Computed values

N-site O (site 2 of 2) in orthorhombic Mo4N3 (space group No. 44) (6.67% O) was studied in HSE06 (remark: doubtful: the cell isn't fully relaxed), where its density of states within about 0.4 eV of the Fermi level equals 0.318 states/eV per atom.